Simulation summary

crystal & symmetry & case & method & result \\
\hline
HfS$_{2}$TaTe$_{2}$ & P3m1 & - & r2SCAN+D3(BJ) & electronic density of states near the Fermi level (within about 0.4 eV) 0.425 states/eV per atom \\
Mn2Fe5Ni3 & P2/m & neutral Ni vacancy (next to 8 Fe and 4 Ni), 40-atom cell, from the pure elements & PET-OMat-S (machine-learned potential) & formation energy 1.92 eV \\